{"compound": "interstitial H near the interface of orthorhombic Hf0.5Zr0.5O2(100) on amorphous SiO2", "system": "2.7 Å into the amorphous SiO2 from interface 2, bonded to 1 O at charge +1, bonded to 1 Si + 1 Zr at charge -1", "method": "HISS", "remark": "one site in one model; one charge is only metastable; its depth differs with its charge; the same calculation in HSE06 missed its lab check", "CTL (+1/0) relative to the o-Hf0.5Zr0.5O2 VBM [eV]": 7.39}
{"compound": "an O vacancy near the interface of orthorhombic Hf0.5Zr0.5O2(100) on amorphous Al2O3", "system": "0.0 Å into the amorphous Al2O3 from interface 1, at a site bonded to 2 Al + 1 Hf + 1 Zr", "method": "TASK", "remark": "one site in one model; one charge is only metastable; the glass itself may hold the carrier; the same calculation in HSE06 missed its lab check", "CTL (-1/-2) relative to the o-Hf0.5Zr0.5O2 VBM [eV]": 5.23}